First-principles data

PBE predicts that O replacing N (ON) (site 1 of 4) in Ge₃N₈Si₃ (C2) (dopant: O, 12.5%) (remark: doubtful) has a computed largest spacing between adjacent energy levels near the Fermi level of 0.793 eV. PBE predicts that Au replacing Zn (AuZn) (site 4 of 5) in 15R-SZn (R3m) (dopant: Au, 6.67%) has a computed largest spacing between adjacent energy levels near the Fermi level of 1.593 eV and a computed HOMO-LUMO gap of 0.000 eV. In experiments on SZn (phase not stated), the band gap is 3.8 eV (n-type).